HgGa4As4S (space group R3m); AM05 (remark: doubtful: it includes the strain energy of another functional's geometry); ΔEf -0.34 eV atom⁻¹